Simulation summary

Within r2SCAN with HSE06's shift, Al2O3-B2O3-SiO2 glass (34.6 mol% B2O3 and 13.1 mol% SiO2, balance Al2O3) (remark: a learned potential made the glass) is found to have a calculated E_Tauc of 6.37 eV and a refractive index n at λ = 633 nm of 1.589.